Computed values

Within HSE06 ΔSCF on r2SCAN geometries, the (V_{O}–Nb_{Hf}) defect complex in baddeleyite-type HfO2 (charge +1, on the O site with 4 Hf at 2.14 to 2.25 Å, atom: Nb with 6 O at 1.93 to 2.25 Å, part of the defect) (remark: such values missed their lab check, which had only other elements) is found to have a core-level Nb 3d binding-energy shift (relative to Nb on Hf's site at charge +1) of -1.87 eV.
Within r2SCAN ΔSCF, Nb on W's site next to O on Se's site in 2H-WSe2 (P63/mmc) (2H polytype, at the measured lattice, charge -1, atom: Nb with 1 O at 2.11 Å and 5 Se at 2.56 to 2.58 Å, part of the defect) (remark: such values missed their lab check, which had only other elements) is found to have a core-level Nb 3d binding-energy shift (relative to Nb on W's site at charge -1) of 0.27 eV, an initial-state part of the Nb 3d shift (relative to Nb on W's site at charge -1) of 0.26 eV and a final-state (screening) part of the Nb 3d shift (relative to Nb on W's site at charge -1) of 0.01 eV.